With DFT (LDA), we obtain for a Ga-for-Si substitution (GaSi) (next to 6 Ca and 3 Sr) in SrCaSi (No. 157) (sublattice concentration 1/9) (remark: doubtful) a net spin moment of the cell of 0.001 μB and a largest spin moment on one atom of 0.000 μB. With DFT-HSE06, we obtain for a neutral Al antisite on the Mn site (AlMn) in LaMn<sub>4</sub>Al<sub>8</sub> (No. 139) (26-atom simulation cell) (remark: not the ground state) a density of states within about 0.4 eV of the Fermi level of 0.335 states/eV per atom, a spin polarisation near the Fermi level of -32.54 %, a net spin moment of the cell of 22.35 μB and a largest spin moment on one atom of 3.614 μB. Calculations on Y<sub>8</sub>InSe<sub>4</sub> (No. 87) with DFT-r2SCAN yield an energy of formation of -1.29 eV/atom. Calculations on a Ca-for-Sr substitution (CaSr) in Sr<sub>2</sub>PdCuAs<sub>2</sub> (No. 187) (sublattice concentration 1/8) with DFT-r2SCAN yield a lattice constant a of 4.251 Å, a lattice constant c of 8.745 Å, a mean distance from the doped site to its 12 nearest neighbours of 3.259 Å and a change in volume per atom of -1.202 %. Calculations on ZnPbF<sub>6</sub>(10-10) surface (No. 148) (7.6 Å thin film) with DFT-HSE06 yield an ionization energy of 9.94 eV. With MACE-MPA-0 (machine-learned potential), we obtain for Ru<sub>3</sub>IrS<sub>8</sub> (No. 148) a transverse speed of sound in a polycrystal of 4.424 km/s and an elastic Debye temperature of 589.5 K. Calculations on a neutral S interstitial in CuSbSnS4 (Imma) (28-atom cell, from the pure elements) with DFT-HSE06 (remark: doubtful: it includes the strain energy of another functional's geometry) yield a defect formation energy of 0.97 eV. With DFT-PBEsol, we obtain for Ba2InGaBi2 (Pm) (remark: doubtful) a hole mass (harmonic mean over directions) of 0.349 m_e. Calculations on CsCl-type SmRh with v2-sregTM yield a density of states within about 0.4 eV of the Fermi level of 2.377 states/eV per atom, a spin polarisation near the Fermi level of 78.14 % and a largest spin moment on one atom of 5.251 μB. With rVV10, we obtain for a Bi-for-Ta substitution (BiTa) (site 1 of 2) in Ta<sub>2</sub>CrSe<sub>4</sub>Te<sub>2</sub> (No. 156) (sublattice concentration 1/8) (remark: doubtful) a change in volume per atom of 5.358 %. With DFT-PBEsol, we obtain for Mg2Ir5CoB2 (P4/mbm) a density of states within about 0.4 eV of the Fermi level of 0.564 states/eV per atom, a spin polarisation near the Fermi level of -27.85 % and a largest spin moment on one atom of 1.842 μB. Calculations on ZrTiTe<sub>3</sub>(010) surface (No. 11) (5.7 Å thin film) with DFT (LDA) yield a density of states within about 0.2 eV of the Fermi level of 0.671 states/eV per atom. With DFT (LDA), we obtain for a neutral Ge monovacancy (VGe) in spinel SnGe<sub>2</sub>N<sub>4</sub> (28-atom simulation cell) (remark: doubtful: the moment doesn't fit the electron count, so bands are partly filled on this k-mesh) a net spin moment of the cell of 3.606 μB and a largest spin moment on one atom of 0.527 μB. Calculations on VSn(110) surface (No. 139) (9.0 Å thin film) with DFT-PBEsol yield a density of states within about 0.2 eV of the Fermi level of 0.950 states/eV per atom. Calculations on a neutral H monovacancy (VH) in perovskite CsCaH<sub>3</sub> (No. 221) (40-atom simulation cell) with rVV10 yield a net spin moment of the cell of 1 μB and a largest spin moment on one atom of 0.097 μB. Calculations on MgMnZn<sub>6</sub> (No. 38) with PET-OMat-S (machine-learned potential) (remark: doubtful: it relaxed to a cell whose proportions differ from the given one's by over 8%; without LO-TO splitting) yield a top optical phonon of 277 cm-1.